DFT results

vdW-DF-cx predicts that bct tin (I4/mmm) has a density of states within about 0.4 eV of the Fermi energy of 0.546 states/eV per atom.
PBE predicts that a neutral silicon antisite on the platinum site in PtPd₅Si₃ (Amm2) (36-atom simulation cell) has a density of states within about 0.4 eV of the Fermi energy of 0.232 states/eV per atom.